Calculated properties

With evGW0@r2SCAN, we obtain for Li$_2$Ba$_7$Sn$_2$P$_{12}$O$_{40}$ (P$\bar{1}$) a calculated lowest direct bandgap of 6.934 eV.
With r2SCAN meta-GGA, we obtain for Y$_3$Sb$_2$Te (P$\bar{3}$m1) an E$_{form}$ of -1.5 eV per atom.
In the lab, Al2SiO5 (andalusite, Pnnm) at ambient pressure shows a band gap of 9.2 eV (300 K, normal-incidence specular reflectance). Calculations on andalusite (Al$_2$SiO$_5$) (at 16 GPa) with mBEEF yield a calculated band gap of 6.2 eV.
With DFT-LDA, we obtain for Sn4Pb2S3Te3 (P3m1) (remark: doubtful: it includes the strain energy of another functional's geometry) an E$_{form}$ of -0.4 eV per atom.
With MACE-MPA-0 (machine-learned potential), we obtain for Zn$_4$O$_3$Se (I$\bar{4}$2m) an elastic stiffness constant C$_{44}$ of 52.01 GPa, an isotropic Poisson ratio (VRH) of 0.345, a polycrystalline longitudinal sound velocity of 5.219 km/s, an isotropic aggregate V$_S$ of 2.541 km/s and an elastic Debye temperature θ$_D$ of 347.8 K.
Calculations on Sn2SeTe (Pmn21) (+2.4% uniaxial strain along [100], other dimensions held) with rev-vdW-DF2 yield a harmonic mean of the directional hole effective masses of 0.254 m₀, an energy relative to the unstrained structure of 3.183 meV/atom and a uniaxial stress σ (positive in tension) of 1.420 GPa.
With DFT-LDA, we obtain for Ca2AlNbO6 (Fm-3m) a conduction-band effective mass of 0.78 m₀.
With rev-vdW-DF2, we obtain for Mg$_2$In$_2$O$_3$Te$_2$ (P$\bar{3}$m1) a cell volume per atom of 19 Å^3/atom.
With GAM, we obtain for C$_{26}$H$_{10}$F$_4$S$_4$ (P2$_1$/c) (at 2 GPa) (remark: doubtful: the k-points may have missed a band edge, or a crossing of bands) a harmonic mean of the directional hole effective masses of 4.511 m₀.
Calculations on stillwellite-type lead borophosphate (+1.2% biaxial strain in the (10-10) plane) with r2SCAN meta-GGA yield a median ħω of optical transitions of 10.30 eV, an energy relative to the unstrained structure of 1.817 meV/atom and a direction-averaged in-plane stress σ$_{ip}$ (positive for tension) of 2.415 GPa.
Calculations on Ir8FeCo (Cmmm) with OFR2 yield a calculated band gap of 0.0 eV.
Calculations on C$_4$H$_{12}$Cl$_2$PtS$_2$ (P2$_1$/c) (at 1.5 GPa) with rVV10 yield a calculated lowest direct bandgap of 2.422 eV.
With DFT (PBEsol), we obtain for Ta$_5$Nb$_4$ (Fmmm) a cell volume per atom of 18 Å^3/atom.
Calculations on Zr$_3$NbAl$_2$C$_2$ (P3m1) (+1% biaxial strain in the (0001) plane) with MS2 yield a density of electronic states g(E) within roughly 0.2 eV on either side of the Fermi level of 0.368 states/eV per atom.
With r2SCAN meta-GGA, we obtain for α-dimagnesium tricarbide (at 6 GPa) a strong-absorption onset (α = 10 μm⁻¹) of 3.338 eV, a reflectivity R(λ = 589 nm) of 20.57 %, an index of refraction at 589 nm of 2.660, an imaginary refractive index (589 nm) of 0.000, an index of refraction at 193 nm of 1.173 and an imaginary refractive index (193 nm) of 0.947.
Calculations on Rb4MoS4 (P-43m) (+2.4% shear strain between [110] and [001]) with r2SCAN meta-GGA yield a net magnetic moment μ of 0.2 μB per atom.